crystal & symmetry & system & theory & remark & result \\
\hline
β-Si3N4(0001) with 6.0 Si-H and 6.0 NH per nm² & - & reaction N-H* + SiMe3(NMe2) → N-SiMe3* + HNMe2 (SiMe3(NMe2) = (dimethylamino)trimethylsilane), 1.50 nm² cell & ωB97M-V//r2SCAN+rVV10 & not checked against measurements & energy of the adsorbed products relative to the separated reactants -0.21 eV; net reaction energy with reactants and products at infinite separation 0.15 eV; desorption energy of the gaseous by-product 0.36 eV \\
OH-terminated α-cristobalite SiO$_{2}$(101) bearing 4.9 single Si–OH groups per square nanometer & - & Ti atom (in C3H11HfO6Ti; bonded to 4 O) of the adsorbed product of the step Hf-O-H* + Ti(OMe)4 → Hf-O-Ti(OMe)3* + MeOH (earlier: HfCl4 binds at O-H and loses Cl as HCl, then H2O replaces the grafted group's Cl with OH, releasing HCl (three times)), surface concentration Γ = 0.61 nm⁻² & r2SCAN ΔSCF on r2SCAN+rVV10 geometries & not checked against measurements; the product may have lower forms; less sure for a transition metal in a compound & core-level Ti 2p3/2 binding-energy shift (relative to Ti bonded to 4 O in gaseous Ti(OMe)4) 0.72 eV; initial-state part of the Ti 2p3/2 shift (relative to Ti bonded to 4 O in gaseous Ti(OMe)4) 1.32 eV; final-state (screening) part of the Ti 2p3/2 shift (relative to Ti bonded to 4 O in gaseous Ti(OMe)4) -0.60 eV \\
a-InGaZnO (In:Ga:Zn = 5:1:3) & - & In atom (bonded to 5 O at 2.07 to 2.31 Å), quenched structure 2, no defects & r2SCAN & such values missed their lab check, which had only other elements; a learned potential made the glass & ¹¹⁵In nuclear quadrupole coupling constant (C_Q) -169 MHz; asymmetry parameter of the nuclear quadrupole interaction 0.51 \\
gas-phase dissociation ReO2(NMe2) → ReO(NMe2) + O & - & - & PBE0-D3(BJ)//ωB97X-D3(BJ) & not checked against measurements & D_0 7.14 eV \\
NH$_{3}$* → NH$_{2}$* + H* on Rh(211) & - & - & harmonic transition-state theory on optB88-vdW//rev-vdW-DF2 & the same calculation in rev-vdW-DF2 missed its lab check on barriers & log10 k$_{f}$(200 °C) in s⁻¹ 3.7; log10 k$_{f}$(300 °C) in s⁻¹ 5.1; log10 k$_{f}$(400 °C) in s⁻¹ 6.1; lg(k$_{rev}$/s⁻¹) at 300 °C, site-normalised, unit coverages 2.4; log10 of the reactive sticking probability at 300 °C -0.2 \\
cristobalite-like germanium diselenide & I$\bar{4}$2d, #122 & substitutional Ga impurity at the Ge site ($\mathrm{Ga_{Ge}}$), chemical potentials referenced to the elemental phases & HSE06 & not checked against measurements & defect formation energy E^f for a mid-gap Fermi level -0.71 eV; equilibrium charge state for a mid-gap Fermi level -1 e; charge-state +1 formation energy (E$_{F}$ at the VB maximum) -0.20 eV; charge-state -1 formation energy (E$_{F}$ at the VB maximum) 0.53 eV \\
clean (110) facet of Mo & - & reaction MoO2Cl2 → MoO2Cl* + Cl* at a full inhibitor layer of trimethylamine (bound by NMe3 → C3H8N* + ½ H2; 3.3 per nm²), less one molecule per cell,, 10 Pa gas pressure, 1.54 nm² cell & transition-state theory on r2SCAN+rVV10 & not checked against measurements; an unconfirmed saddle; its electronic state is in doubt; the product can fall back, so it assumes a further step that takes 1 s; with estimated vibrations & lg(r$_{net}$ / s⁻¹) per site, competing pathways excluded, T = 250 °C 3.9; lg(r$_{net}$ / s⁻¹) per site, competing pathways excluded, T = 400 °C 3.1; lg(r$_{net}$ / s⁻¹) per site, competing pathways excluded, T = 550 °C 2.6 \\
gaseous ZrCl(NH2)2 & - & name: diamidochlorozirconium & binary-encounter-Bethe (BEB) theory on Hartree-Fock orbitals with an ωB97M-V threshold & not checked against measurements; Hartree-Fock's electronic state may differ from DFT's & total electron impact ionisation cross-section at 8 eV 0.293 Å²; total electron impact ionisation cross-section at 10 eV 0.665 Å²; total electron impact ionisation cross-section at 12 eV 1.16 Å²; total electron impact ionisation cross-section at 15 eV 2.83 Å²; total electron impact ionisation cross-section at 20 eV 5.76 Å²; total electron impact ionisation cross-section at 30 eV 9.50 Å² \\
Si dangling-bond defect backed by Ge, O and Si, one each, near the interface of HfO$_{2}$/SiO$_{2}$ on Si$_{0.75}$Ge$_{0.25}$(001) strained to Si & - & 0.6 Å into the Si0.75Ge0.25 from interface 1, the upper (001) face of Si0.75Ge0.25 against SiO2, total charge 0, reaction: Si-H → H in one of that atom's back bonds & RPBE & one path at one site in one model; the end is hardly a minimum; the same calculation in HSE06 missed its lab check & reverse reaction barrier 0.01 eV; energy of reaction (final minus initial state) 1.99 eV \\
amorphous Ga-Zn oxide (Ga:Zn = 1:5) & - & Zn atom (neighbours O at 1.92, 1.96, 1.97 and 2.06 Å; nearest metal Zn at 2.77 Å; 4.67 Å from the defect) at an O vacancy (charge +1; the missing O was bonded to 4 Zn; nearest metals Zn at 1.8 Å, Zn at 2.0 Å, Zn at 2.2 Å, Zn at 2.7 Å and Zn at 3.6 Å) & HSE06 on r2SCAN geometries & a learned potential made the glass; this form is never the stable one in HSE06 & s-orbital spin population in the atom's PAW sphere 0.002 electrons; p spin population ρ$_{p}$ inside the atom's PAW sphere 0.002 electrons; d-projected spin population within the atomic PAW sphere 0.000 electrons \\
gas-phase reaction [SiH2]2 → 2 SiH2 & - & - & a collision-limit estimate on PBE0-D3(BJ) & not checked against measurements & log10 of an upper bound on the high-pressure rate constant in s⁻¹ at 200 °C -14.0; log10 of an upper bound on the high-pressure rate constant in s⁻¹ at 300 °C -8.6; log10 of an upper bound on the high-pressure rate constant in s⁻¹ at 400 °C -4.8 \\
free-standing HfO$_{2}$ slab (parent phase: tetragonal P42/nmc, orientation: (001), cation layers: 2) & - & (a, b, c) = (3.6, 3.6, 5.2) Å for indexing, 2:1 F-for-O exchange on both faces, 2 O replaced per face per 25 Å² cell & LDA on r2SCAN+rVV10 geometries & not checked against measurements & parent bulk phase energy with the monoclinic (P21/c) bulk set to zero 114.6 meV per cation \\
wurtzite AlN in which Be replaces 2.08% of the cations and O replaces 2.08% of the anions & - & 0 GPa, Al$_{47}$BeN$_{47}$O quasirandom supercell, single configuration & HSE06 & this method missed its lab check & calculated E$_{g}$ (counting any defect levels) 5.59 eV \\
amorphous InGaZnO$_{4}$ quenched at 270 K/ps & - & In atom (bonded to 5 O at 2.07 to 2.30 Å), quenched structure 5, no defects & r2SCAN & such values missed their lab check, which had only other elements; a learned potential made the glass & ¹¹⁵In nuclear quadrupole coupling constant (C_Q) 183 MHz; asymmetry parameter of the nuclear quadrupole interaction 0.70 \\
the gas-phase silylation TiF4 + SiHCl3 → Ti(SiCl3)F3 + HF & - & - & PBE0-D3(BJ)//ωB97X-D3(BJ) & not checked against measurements & 298 K reaction enthalpy 182.1 kJ/mol \\
Cl-terminated Si(100)-(2×1) (one Cl per dimer atom) vs. a-SiO$_{2}$ (4.1 OH/nm²) & - & initial uptake of PH3 with no inhibitor, p$_{precursor}$ = 10 Pa & transition-state theory on ωB97M-V//r2SCAN+rVV10 (no better than guessing on published processes) & r2SCAN+rVV10 missed its lab check on sticking probabilities; first steps on ideal surfaces, not a film's selectivity; one patch of a glass that a learned potential made; the limits are for a further step that takes 1 s or no time; the slab has a lower form; this approach missed its lab check on selectivity & lower limit on log10 of the uptake rate on Cl-terminated Si normalized to that on SiO$_{2}$ at 400 °C 8.2; lower limit on log10 of the uptake rate on Cl-terminated Si normalized to that on SiO$_{2}$ at 500 °C 7.1; lower limit on log10 of the uptake rate on Cl-terminated Si normalized to that on SiO$_{2}$ at 600 °C 6.2; upper bound on log10 of the ratio of the uptake rate on Cl-terminated Si to that on SiO$_{2}$ at 400 °C 11.1; upper bound on log10 of the ratio of the uptake rate on Cl-terminated Si to that on SiO$_{2}$ at 500 °C 11.3; upper bound on log10 of the ratio of the uptake rate on Cl-terminated Si to that on SiO$_{2}$ at 600 °C 10.3 \\
amorphous silicon oxycarbide with 9% C and no H (modelled as Si42C10O64) & - & reaction Si-C + H2 → Si-H + H-C of one molecule with one Si-C bond, at one 2.05 Å bond picked for a low transition state, with the attacked Si bonded to 2 O and 2 C, and the leaving C to 4 Si at angles of 100°, 101° and 113° to the bond & transition-state theory on r2SCAN+rVV10 & not checked against measurements; the glass is a bond-switching model; other bonds change too; may be several orders of magnitude too high; no tunnelling or back reaction & log₁₀ of the elementary-step rate constant in s⁻¹ once the molecule has reached the bond, at 25 °C -18.6; common logarithm of the rate per bond in s⁻¹ at sorption equilibrium with 1 bar of gas at 25 °C -19.6 \\
clean (110) facet of W & - & reaction Ru(tmm)(CO)3 → Ru(tmm)(CO)2* + CO* (Ru(tmm)(CO)3 = tricarbonyl(trimethylenemethane)ruthenium) at a full inhibitor layer of pyridine (bound by pyridine → C5H4N* + ½ H2; 4.7 per nm²), less one molecule per cell,, 10 Pa gas pressure, 1.48 nm² cell & transition-state theory on r2SCAN+rVV10 & not checked against measurements; from a constrained structure, not a true saddle; the final products' energy is unknown; with estimated vibrations & lg(r$_{net}$ / s⁻¹) per site, competing pathways excluded, T = 150 °C -14.0; lg(r$_{net}$ / s⁻¹) per site, competing pathways excluded, T = 250 °C -12.0; lg(r$_{net}$ / s⁻¹) per site, competing pathways excluded, T = 350 °C -10.5 \\
MoO$_{2}$Cl$_{2}$/Si(100)-p(2×2), clean surface with buckled dimers & - & coverage 0.85 per nm², reacted: split into MoO2Cl (on Si) and Cl (on Si), 1 Mo-Cl bond opened & rev-vdW-DF2//r2SCAN+rVV10 & the same calculation in r2SCAN+rVV10 missed its lab check; other products may be lower & reactive adsorption energy from the gas (negative if exothermic) -3.34 eV \\
second transition state in the aqueous cleavage of the Si-O bond of SiH(OH)2-OSiH3 (a cluster model of hydrogen silsesquioxane) by acid hydrolysis with H3O⁺ & - & 3 further explicit waters, etchant at 1 mol/L, associative path; at this point: Si-O breaks and H transfer & ωB97M-V/SMD//B3LYP-D4 & - & WBI(Si–O_leaving) 0.34; net atomic charge of the silicon centre from intrinsic atomic orbitals 1.65 e; intrinsic atomic orbital (IAO) charge of the departing oxygen -0.85 e \\
isolated system of one neutral potassium atom and one neutral iodine atom & - & energetically lowest electronic state obtained & scalar-relativistic r2SCAN & - & excitation energy from the lowest to the next electron configuration found at 0.3 Å 0.53 eV; excitation energy from the lowest to the next electron configuration found at 0.35 Å 0.34 eV; excitation energy from the lowest to the next electron configuration found at 0.45 Å 0.89 eV; excitation energy from the lowest to the next electron configuration found at 0.5 Å 0.16 eV; excitation energy from the lowest to the next electron configuration found at 0.8 Å 0.01 eV; excitation energy from the lowest to the next electron configuration found at 0.9 Å 0.84 eV \\
reaction Mo((CH3)3CN)2(N(CH3)2)2* → Mo((CH3)3CN)(N(CH3)2)2* + (CH3)3CN* on Si-terminated hexagonal MoSi2(10-11) & - & - & rev-vdW-DF2 & the saddle has no imaginary mode on a rigid slab & stretched Mo-N bond length in the TS geometry (bond breaking) 2.72 angstrom; total net Bader charge of the adsorbed species in the TS geometry -2.24 e; zero-point vibrational energy correction to the forward reaction barrier -0.08 eV \\
polar orthorhombic (Pca21) HfO2 with Sr on 6.25% of the cation sites and compensating vacancies on 3.12% of the O sites & - & (111) film at 0% biaxial strain, one quasi-random Hf30Sr2O62 cell & r2SCAN+rVV10 & - & calculated density 10.065 g/cm3; effective frequency of the polar lattice vibrations 299 1/cm \\
gas-phase dissociative electron attachment e⁻ + Ga(CH2SiMe3)Cl2 → GaCl2⁻ + CH2SiMe3 & - & - & B2GP-PLYP-D3(BJ)//ωB97X-D3(BJ) & not checked against measurements & thermodynamic energy threshold E$_{thr}$ at 0 K 0.29 eV \\